Simulation summary

La2Au17 (R-3m)
functional: DFT-r2SCAN
lanthanum 5d occupation number per atom: 1.9
EF-referenced center of mass of the occupied La 5d partial DOS: -3.47 eV
lanthanum 4f occupation number per atom: 0.2
EF-referenced center of mass of the occupied La 4f partial DOS: -2.58 eV
gold 5d occupation number per atom: 9.7
EF-referenced center of mass of the occupied Au 5d partial DOS: -4.49 eV

C10H12Br8MnN6 (P-1)
functional: r2SCAN+rVV10
hydrogen 1s occupation number per atom: 0.5
H 1s-band center vs. VBM (occupied states): -8.06 eV
bromine 4p occupation number per atom: 5.3
Br 4p-band center vs. VBM (occupied states): -2.45 eV

BiAs (R3m)
functional: r2SCAN+rVV10
arsenic 4p occupation number per atom: 3.6
EF-referenced center of mass of the occupied As 4p partial DOS: -2.87 eV

trigonal TaCrGaC (P3̄m1, No. 164)
functional: DFT-r2SCAN
tantalum 5d occupation number per atom: 3.9
EF-referenced center of mass of the occupied Ta 5d partial DOS: -3.66 eV
chromium 3d occupation number per atom: 4.9
EF-referenced center of mass of the occupied Cr 3d partial DOS: -2.44 eV
gallium 4s occupation number per atom: 1.2
EF-referenced center of mass of the occupied Ga 4s partial DOS: -6.42 eV

tetragonal NiPd₂Pt (P4/mmm, No. 123)
functional: DFT-r2SCAN
nickel 3d occupation number per atom: 8.7
EF-referenced center of mass of the occupied Ni 3d partial DOS: -2.17 eV
palladium 4d occupation number per atom: 9.3
EF-referenced center of mass of the occupied Pd 4d partial DOS: -3.03 eV
platinum 5d occupation number per atom: 9.0
EF-referenced center of mass of the occupied Pt 5d partial DOS: -2.89 eV

monoclinic K₃Bi₂PuS₆ (C2/m, No. 12)
functional: r2SCAN+rVV10
potassium 3p occupation number per atom: 6.0
K 3p-band center vs. VBM (occupied states): -14.08 eV
bismuth 6s occupation number per atom: 2.0
Bi 6s-band center vs. VBM (occupied states): -10.44 eV
bismuth 6p occupation number per atom: 2.1
plutonium 6d occupation number per atom: 2.0

tetragonal VPd₅Au₄ (P4/mmm, No. 123)
functional: DFT-r2SCAN
vanadium 3d occupation number per atom: 3.7
EF-referenced center of mass of the occupied V 3d partial DOS: -1.77 eV
palladium 4d occupation number per atom: 9.4
EF-referenced center of mass of the occupied Pd 4d partial DOS: -2.50 eV
gold 5d occupation number per atom: 9.7
EF-referenced center of mass of the occupied Au 5d partial DOS: -4.12 eV

Mn6SbO12 (R-3)
functional: r2SCAN+U
manganese 3d occupation number per atom: 4.9
EF-referenced center of mass of the occupied Mn 3d partial DOS: -3.98 eV
antimony 5s occupation number per atom: 0.7
EF-referenced center of mass of the occupied Sb 5s partial DOS: -9.01 eV
antimony 5p occupation number per atom: 1.0
EF-referenced center of mass of the occupied Sb 5p partial DOS: -5.74 eV